Calculated properties

With HSE06, we obtain for Sc replacing Si next to O at an interstitial site in 4H-carborundum (4H polytype, charge +1, spin 1, on the quasi-cubic site of Si, about C1 symmetry, nucleus: Sc with 1 O at 2.03 Å and 5 C at 2.08 to 2.63 Å, part of the defect, 2.48 Å from the atom with the most spin) (remark: transition-metal guests' couplings missed their lab check; the ground state is unsure; the orbital term is left out, and may be large) a smallest-magnitude principal value of the ⁴⁵Sc hyperfine tensor of 22.1 MHz, an intermediate-magnitude principal value of the ⁴⁵Sc hyperfine tensor of -22.3 MHz, a largest-magnitude principal value of the ⁴⁵Sc hyperfine tensor of -28.9 MHz and a core spin-polarisation part of the isotropic HFCC of scandium-45 of -11.8 MHz. With HSE06, we obtain for Sc replacing Zr in monoclinic zirconium oxide (charge 0, spin 1/2, about C1 symmetry, nucleus: Sc with 7 O at 2.06 to 2.35 Å, part of the defect, 2.2 Å from the atom with the most spin) (remark: transition-metal guests' couplings missed their lab check; a lower, rearranged state exists) a smallest-magnitude principal value of the ⁴⁵Sc hyperfine tensor of -11.6 MHz, an intermediate-magnitude principal value of the ⁴⁵Sc hyperfine tensor of -12.1 MHz, a largest-magnitude principal value of the ⁴⁵Sc hyperfine tensor of -12.7 MHz and a core spin-polarisation part of the isotropic HFCC of scandium-45 of 1.25 MHz. Calculations on Sc replacing Hf next to Sc replacing Hf in monoclinic hafnium dioxide in P21/c (charge -1, spin 1/2, about C1 symmetry, nucleus: Sc with 7 O at 2.06 to 2.26 Å, part of the defect, 2.14 Å from the atom with the most spin) with HSE06 (remark: transition-metal guests' couplings missed their lab check; this charge is never the stable one) yield a smallest-magnitude principal value of the ⁴⁵Sc hyperfine tensor of -13.3 MHz, an intermediate-magnitude principal value of the ⁴⁵Sc hyperfine tensor of -14.3 MHz, a largest-magnitude principal value of the ⁴⁵Sc hyperfine tensor of -14.8 MHz and a core spin-polarisation part of the isotropic HFCC of scandium-45 of 1.66 MHz.